DFT results

Calculations on Sc3Ni2Hg [P4/mmm] with HSEsol yield a bulk modulus B of 108 GPa. Calculations on orthorhombic Fe-Pd-Pt compound FePd3Pt5 [Imm2, #44] (ferromagnetic order) with DFT-LDA (remark: doubtful: it includes the strain energy of another functional's geometry) yield an E_f of -0.08 eV/atom. Calculations on trigonal indium gallium sulfide InGaS2 [P3m1, #156] with r²SCAN yield an electron effective mass of 0.21 mₑ. With GGA-PBEsol, we obtain for CaY3Ga8 [R3m] a V/N of 19.1 Å3/atom. Calculations on Mn2AgSnTe4 [I-42m] with MACE-MPA-0 (machine-learned potential) yield a bulk modulus B of 35 GPa. Calculations on trigonal BaOsGeO6 [P312, #149] with rSCAN (remark: doubtful: the gap is so narrow that the bands may be inverted) yield an electron effective mass of 2.63 mₑ. With GGA-PBEsol, we obtain for W4Mo3 [I4/mmm] (+2% uniaxial strain along [110], other dimensions held) (remark: doubtful) a DOS within ~0.2 eV of EF of 0.498 states/eV per atom. Calculations on tetragonal RaAgSF [P4/nmm, #129] (+3% strain along the [001] axis, no transverse cell relaxation) with HSEsol yield a calculated energy band gap of 2.04 eV. Calculations on cubic titanium palladium germanide TiPdGe [F-43m, #216] with GGA-PBEsol yield a mh* (harmonic average over directions) of 0.836 mₑ and an energy relative to the Pnma phase of 117.3 meV atom⁻¹. Calculations on monoclinic Ag2CdSiSe2Te2 [Pm, #6] with HSE yield a relative energy E_rel (reference: Fmm2 ordering) of -1.235 meV atom⁻¹. With HSE, we obtain for tetragonal potassium magnesium fluoride K3Mg2F7 [I4/mmm, #139] a calculated minimum direct energy gap of 9.250 eV. Calculations on ScPt2Ga [P4/mmm] with vdW-DF-cx (remark: doubtful) yield a mean carrier speed at the Fermi energy of 6.268 10⁵ m/s.